Computed values

| Formula | Theory | Remark | Result |
|---|---|---|---|
| amorphous Sn80Si12W8 oxide | r2SCAN+rVV10 | a learned potential made the glass; this method failed its lab check; its conductivities tend to be low | Allen-Feldman thermal conductivity (100 K) 0.396 W/(m K); Allen-Feldman thermal conductivity (150 K) 0.528 W/(m K); Allen-Feldman thermal conductivity (200 K) 0.617 W/(m K); Allen-Feldman thermal conductivity (250 K) 0.679 W/(m K); Allen-Feldman thermal conductivity (400 K) 0.777 W/(m K); Allen-Feldman thermal conductivity (500 K) 0.807 W/(m K) |
| a-Te0.68Sb0.23Sn0.09 | r2SCAN+rVV10 | a learned potential made the glass; this method failed its lab check; its conductivities tend to be low | Allen-Feldman thermal conductivity (100 K) 0.157 W/(m K); Allen-Feldman thermal conductivity (150 K) 0.163 W/(m K); Allen-Feldman thermal conductivity (200 K) 0.165 W/(m K); Allen-Feldman thermal conductivity (250 K) 0.167 W/(m K); Allen-Feldman thermal conductivity (400 K) 0.168 W/(m K); Allen-Feldman thermal conductivity (500 K) 0.168 W/(m K) |
| amorphous Si76Al24 oxynitride with 18% N | r2SCAN+rVV10 | a learned potential made the glass; this method failed its lab check; its conductivities tend to be low | Allen-Feldman thermal conductivity (100 K) 0.454 W/(m K); Allen-Feldman thermal conductivity (150 K) 0.667 W/(m K); Allen-Feldman thermal conductivity (200 K) 0.821 W/(m K); Allen-Feldman thermal conductivity (250 K) 0.934 W/(m K); Allen-Feldman thermal conductivity (400 K) 1.14 W/(m K); Allen-Feldman thermal conductivity (500 K) 1.21 W/(m K) |
| amorphous Sb51Si13Te36 | r2SCAN+rVV10 | a learned potential made the glass; this method failed its lab check; its conductivities tend to be low | Allen-Feldman thermal conductivity (600 K) 0.141 W/(m K) |
| amorphous silicon strontium oxynitride (Sr/(Si+Sr) = 0.13, N/(N+O) = 0.67) | r2SCAN+rVV10 | a learned potential made the glass; this method failed its lab check; its conductivities tend to be low | Allen-Feldman thermal conductivity (600 K) 1.24 W/(m K) |
| amorphous hafnium silicon oxynitride (Si/(Hf+Si) = 0.4, N/(N+O) = 0.5) | r2SCAN+rVV10 | a learned potential made the glass; this method failed its lab check; its conductivities tend to be low | Allen-Feldman thermal conductivity (100 K) 0.315 W/(m K); Allen-Feldman thermal conductivity (150 K) 0.435 W/(m K); Allen-Feldman thermal conductivity (200 K) 0.530 W/(m K); Allen-Feldman thermal conductivity (250 K) 0.605 W/(m K); Allen-Feldman thermal conductivity (400 K) 0.738 W/(m K); Allen-Feldman thermal conductivity (500 K) 0.784 W/(m K) |
| a-Se0.95As0.05 | r2SCAN+rVV10 | a learned potential made the glass; this method failed its lab check; its conductivities tend to be low | Allen-Feldman thermal conductivity (600 K) 0.135 W/(m K) |
| a-Ga0.61In0.15Zn0.13Si0.11O1.49 | r2SCAN+rVV10 | a learned potential made the glass; this method failed its lab check; its conductivities tend to be low | Allen-Feldman thermal conductivity (600 K) 0.853 W/(m K) |
| a-Ta0.67Ge0.24Ba0.09O2.25 | r2SCAN+rVV10 | a learned potential made the glass; this method failed its lab check; its conductivities tend to be low | Allen-Feldman thermal conductivity (100 K) 0.334 W/(m K); Allen-Feldman thermal conductivity (150 K) 0.440 W/(m K); Allen-Feldman thermal conductivity (200 K) 0.516 W/(m K); Allen-Feldman thermal conductivity (250 K) 0.571 W/(m K); Allen-Feldman thermal conductivity (400 K) 0.667 W/(m K); Allen-Feldman thermal conductivity (500 K) 0.699 W/(m K) |
| a-Ti0.39Hf0.37Zr0.24Ox | r2SCAN+rVV10 | a learned potential made the glass; this method failed its lab check; its conductivities tend to be low | Allen-Feldman thermal conductivity (600 K) 1.09 W/(m K) |
| amorphous Ge27Se50Te23 | r2SCAN+rVV10 | a learned potential made the glass; this method failed its lab check; its conductivities tend to be low | Allen-Feldman thermal conductivity (600 K) 0.132 W/(m K) |
| a-Pb0.46Ga0.4Te0.14O1.34 | r2SCAN+rVV10 | a learned potential made the glass; this method failed its lab check; its conductivities tend to be low | Allen-Feldman thermal conductivity (600 K) 0.434 W/(m K) |